First-principles data

## Sr3Ge2B6O16 [#2], valence-band holes
r²SCAN with spin–orbit coupling results
remark: The holes are so heavy that they may hop rather than move in bands, which the calculation assumes
Seebeck coefficient α for a doping density of 1e+18/cm³ at 600 K: 802 μV K⁻¹
Seebeck coefficient α for a doping density of 1e+19/cm³ at 600 K: 604 μV K⁻¹
Seebeck coefficient α for a doping density of 1e+20/cm³ at 600 K: 406 μV K⁻¹
Seebeck coefficient α for a doping density of 1e+21/cm³ at 600 K: 207 μV K⁻¹